Computed values

compound  symmetry  functional  remark  result
Cd1 Mg1 Te4 Zn2  No. 38  DFT-PBEsol  -  directionally averaged hole effective mass (harmonic mean) 0.276 m_e
Mg2Zn2STe3  Pmm2  MS0  -  directionally averaged hole effective mass (harmonic mean) 0.503 m_e; mixing energy relative to Mg4STe3 and Zn4STe3 in the Pmm2 structure 17.11 meV/atom
Ca2 S3 Sr1  No. 164  DFT-PBEsol  -  directionally averaged hole effective mass (harmonic mean) 0.478 m_e; G_Hill 38.79 GPa; VRH Young's modulus 95.29 GPa; elastic constant C11 106.7 GPa; elastic constant C12 30.26 GPa
In2Sb2TeSe5  Pm  r²SCAN+D3(BJ)  -  directionally averaged hole effective mass (harmonic mean) 0.529 m_e; frequency of the highest optical mode at Γ in the computed cell 202.2 cm⁻¹; mixing energy relative to InSbTe3 and InSbSe3 in the R3m structure 20.92 meV/atom
C3 In2 N6  No. 12  HLE17  doubtful  directionally averaged hole effective mass (harmonic mean) 3.030 m_e
Ba1 Mg1 O1 S1  No. 186  AK13  -  directionally averaged hole effective mass (harmonic mean) 3.247 m_e
Ba2 S1 Se5  No. 5  r²SCAN+D3(BJ)  -  directionally averaged hole effective mass (harmonic mean) 0.670 m_e
Ag1 Ga2 Li1 Se4  No. 82  DFT (LDA)  -  directionally averaged hole effective mass (harmonic mean) 0.356 m_e; frequency of the highest optical mode at Γ in the computed cell 360.4 cm⁻¹